Calculated properties

When ordered ZnS0.5Se0.5 [No. 115] is calculated with HSE06@PBE, the computed energy band gap is 2.74 eV.
When SrZn2As2 [No. 129] is calculated with SCAN (remark: doubtful: it includes the strain energy of another functional's geometry), the ΔH_f is -0.54 eV/atom.
We ran DFT (PBEsol) on Al6P5As [No. 6] and found that its CBM effective mass is 0.31 m0.
When ZrFe4Al8 [No. 139] (NSP calculation) is calculated with DFT (PBEsol), the cell volume per atom is 13.6 Å³/atom.
When Ge7C [Cm] is calculated with MACE-MPA-0 (machine-learned potential), the θ_D^el is 303.2 K.
When a two-dimensional crystal of CaCdCl4 (uniaxially strained in-plane by +3%, normal to a shortest lattice vector, remaining dimensions unchanged) is calculated with RPBE, the conduction band minimum below the vacuum level is 4.10 eV.
When HfSnSi2O8 [I-4m2] is calculated with MACE-MPA-0 (machine-learned potential), the second-order elastic constant C44 is 85.30 GPa.
When Ge2BiAsTe5 [No. 156] (P3m1-type order, 30% pairs of dissimilar atoms) is calculated with HSEsol, the computed energy band gap is 0.30 eV.
When galena (lead sulfide) [No. 225] is calculated with DFT-LDA, the longitudinal sound speed in the polycrystalline material is 3.743 km/s, the polycrystalline transverse sound velocity is 2.089 km/s and the θ_D^el is 237.4 K. Measurements on it find a longitudinal speed of sound of 3460 m/s (NaCl type), a transverse speed of sound of 1900 m/s (300 K, ultrasonic pulse-echo) and a Debye temperature of 228 K.
We ran HSE06 hybrid DFT on a two-dimensional crystal of GeSb2STe3 (+1.6% uniaxial strain along the shortest lattice vector) (remark: doubtful) and found that its E_vac − E_VBM is 4.63 eV.
We ran r2SCAN meta-GGA on Cs2SnI6 [Fm-3m] (+2% uniaxial strain along [001]) (remark: without LO-TO splitting) and found that its maximum zone-center phonon frequency (no LO-TO splitting) is 159 1/cm.
When CdCuO2 [P3m1] (+2.4% uniaxial strain along [0001]) is calculated with RPBE+D3, the electronic DOS in a window of about ±0.2 eV centered on the Fermi energy is 0.626 states/eV per atom, the spin polarization P close to the Fermi level is -35.03 % and the largest local magnetic moment (spin contribution) is 0.489 μ_B.
We ran DFT (PBEsol) on A-gadolinium oxide (uniaxial strain ∥ [11-20]: -3%, transverse dimensions constant) (remark: doubtful) and found that its CBM effective mass is 3.27 m0.
We ran LDA (VWN) on MgPbPt6O8 [No. 200] (remark: doubtful) and found that its electronic DOS in a window of about ±0.4 eV centered on the Fermi energy is 0.251 states/eV per atom.
When KLaSn2O6 [No. 38] ((010) in-plane biaxial strain of -2%) is calculated with DFT (PBEsol), the CBM effective mass is 0.19 m0.
When AuCu3-type ThSn3 [Pm-3m] is calculated with AM05+SOC, the computed energy band gap is 0.00 eV. When it is measured, the band gap is 0 eV (L1_2, a metal, no gap).